DFT results

EAM (force field) gives B2 MgAu ((111)-plane biaxial strain: +3%, cell clamped out of plane) a lowest zone-center optical phonon frequency (negative if imaginary) of 214.7 cm^-1.
PET-OMAD-S (machine-learned potential) gives KMgBi [P4/nmm] (+2.25% shear strain between [100] and [001]) a lowest zone-center optical phonon frequency (negative if imaginary) of 51.48 cm^-1.
PET-MAD-S 1.6+D3(BJ) (machine-learned potential) predicts that monoclinic Sc5AlN6 [C2/m, no. 12] has a lowest zone-center optical phonon frequency (negative if imaginary) of 185.4 cm^-1.
PET-OMat-S (machine-learned potential) predicts that ZrCoSb [F-43m] (on the lattice of ZrCoBi) has a lowest zone-center optical phonon frequency (negative if imaginary) of 176.7 cm^-1.
MACE-MPA-0 (machine-learned potential) gives monoclinic ordered Mg0.2Cd0.4Zn0.4Se [C2/m, no. 12] a lowest zone-center optical phonon frequency (negative if imaginary) of -65.31 cm^-1.
DFT (PBEsol) gives trigonal VRuSi [P31m, no. 157] a lowest zone-center optical phonon frequency (negative if imaginary) of 98.16 cm^-1.
optB88-vdW predicts that rhombohedral ordered Sc0.5In0.5N [R-3m, no. 166] (biaxially strained by -3.6% in the (0001) plane) has a lowest zone-center optical phonon frequency (negative if imaginary) of 139.8 cm^-1.
DFT (PBEsol) predicts that cubic NiTi2 [Fm-3m, no. 225] has a lowest zone-center optical phonon frequency (negative if imaginary) of 228.6 cm^-1.
MEAM (force field) predicts that AlN [P63/mmc] (+1.5% uniaxial strain along [11-20]) has a lowest zone-center optical phonon frequency (negative if imaginary) of 120.4 cm^-1.
vdW-DF-cx gives tetragonal PdAs2 [I4/mmm, no. 139] (biaxially strained by +1.2% in the (001) plane) a lowest zone-center optical phonon frequency (negative if imaginary) of 39.61 cm^-1.
SevenNet-l3i5 (machine-learned potential) gives anti-Ruddlesden-Popper Sr4Sb2O (same cell size and shape as Sr4Bi2O) a lowest zone-center optical phonon frequency (negative if imaginary) of -92.84 cm^-1.
PET-OMAD-S (machine-learned potential) gives rhombohedral NaYAsBr [R3m, no. 160] (biaxially strained by -2% in the (0001) plane) a lowest zone-center optical phonon frequency (negative if imaginary) of 77.71 cm^-1.